DFT results

wurtzite ZnO (P63mc), Mo on Zn's site, charge +3, spin 1/2, about Cs symmetry
functional: r²SCAN on HSE06 geometries
total molybdenum spin population: 0.78 electrons
total oxygen spin population: 0.18 electrons
total zinc spin population: 0.04 electrons